Computed values

Compound	Symmetry	experiment	Method	ΔHf [eV/atom]
hexagonal YAlO3	P63/mmc	YAlO3 (perovskite, Pnma): formation enthalpy -1813.4 kJ/mol (298 K)	DFT-r2SCAN	-3.52
Mn3Ge2O10	Cm, No. 8	-	DFT-r2SCAN	-1.88
ordered Hg0.75Zn0.25S	P-43m, No. 215	-	r2SCAN+rVV10	-0.38
Bi3SCl7	P3m1, No. 156	-	r2SCAN+D4	-1.07
Sr4Bi2O	P4/nmm, No. 129	-	SCAN	-1.53
Ca3SbN	Cmcm	-	DFT-r2SCAN	-1.04
KNb2O5	Cmmm, No. 65	-	DFT-r2SCAN	-2.76
NaPd3Si2	Imm2, No. 44	-	DFT-r2SCAN	-0.64